Formula & Symmetry & System & Functional & F height above the topmost atom of the film [Å] & Closest contact distance from adsorbed fluorine to any silicon atom [Å] \\
\hline
NiSi & Pnma, no. 62 & freestanding 1.28-nm-thick (100)-oriented thin film, 20 atomic layers, both faces Si-terminated and cut 0.87 Å above the next Ni layer, with 5.4 F atoms/nm² adsorbed in an ordered layer on the top face & r²SCAN & 1.54 & 1.60 \\